{"compound": "rhombohedral F6GaLa", "space_group": "#166", "method": "r2SCAN", "formation energy [eV per atom]": -3.66}
{"compound": "tetragonal AuMgSr", "space_group": "#129", "method": "r2SCAN", "formation energy [eV per atom]": -0.63}
{"compound": "ScMg2Co", "space_group": "P4mm", "method": "r2SCAN", "field gradient Vzz (Sc) [×10²¹ V/m²]": 1.27, "field gradient's asymmetry (Sc)": 0.00, "quadrupole coupling size (Sc) [MHz]": 6.77, "highest NQR line (Sc) [MHz]": 1.45, "field gradient Vzz (Co) [×10²¹ V/m²]": 2.74, "field gradient's asymmetry (Co)": 0.00}
{"compound": "tetragonal PtRh2Ru", "space_group": "#123", "method": "r2SCAN", "states at the Fermi level per eV per atom of its element (Ru 4d)": 0.90, "states at the Fermi level per eV per atom of its element (Rh 4d)": 0.97, "states at the Fermi level per eV per atom of its element (Pt 5d)": 0.70}
{"compound": "Cs2MnO4", "space_group": "Pnma", "method": "r²SCAN+U", "other spins edge below the valence band top [eV]": 1.59, "other spins edge above the conduction band bottom [eV]": 0.89}
{"compound": "rhombohedral NaCmSe2", "space_group": "#166", "method": "HSE06", "calculated least direct gap [eV]": 2.62, "calculated band gap with spin-orbit coupling [eV]": 2.40}
{"compound": "tetragonal F4KSr", "space_group": "#141", "method": "r2SCAN", "nearest neighbours (Sr–F) [Å]": 2.50, "nearest neighbours (K–F) [Å]": 2.68}
{"compound": "orthorhombic AuCaGe2", "space_group": "#63", "method": "r2SCAN", "volume [Å³ per atom]": 21.4}
{"compound": "orthorhombic B4La2Rh4Ru", "space_group": "#69", "method": "r2SCAN", "states at the Fermi level per eV per atom of its element (La 5d)": 0.24, "states at the Fermi level per eV per atom of its element (La 4f)": 0.033, "states at the Fermi level per eV per atom of its element (Ru 4d)": 0.16, "states at the Fermi level per eV per atom of its element (Rh 4d)": 0.096, "states at the Fermi level per eV per atom of its element (B 2p)": 0.086}
{"compound": "tetragonal Ir5Sc2Si2Zn", "space_group": "#127", "method": "r2SCAN", "formation energy [eV per atom]": -0.90}
{"compound": "orthorhombic Au2Sb", "space_group": "#63", "method": "r2SCAN", "permittivity at 633 nm (ε1)": -22, "permittivity at 633 nm (ε2)": 21}
{"compound": "monoclinic Au3Zn5", "space_group": "#12", "method": "r2SCAN", "width of hyperbolic range [eV]": 0.00, "mean interband ε2 from 800 to 2500 nm": 62}